First-principles data

| formula | space group | case | method | result |
|---|---|---|---|---|
| YAsSe | P4/nmm | - | G0W0 from HSE06 with spin-orbit coupling | classification margin from one-shot GW 1.67 eV |
| altaite (PbTe) | - | start: r²SCAN | G0W0's levels and their symmetry (from r²SCAN, with HSE06's spin-orbit coupling) | classification margin from one-shot GW 0.31 eV; E_inv (G0W0, negative for inverted bands) 0.31 eV |